First-principles data

Within r²SCAN, Ba₂Sr₂Bi₂O in I4/mmm (remark: doubtful: the cell and its end members may not have kept one structure) is found to have an energy relative to the composition-weighted average of Ba₄Bi₂O and Sr₄Bi₂O in their I4/mmm forms of 87.30 meV per atom. Within LDA, BaSr₃Bi₂O in Immm (remark: doubtful: it includes the strain energy of another functional's geometry) is found to have an energy relative to the composition-weighted average of Ba₄Bi₂O and Sr₄Bi₂O in their I4/mmm forms of 54.33 meV per atom.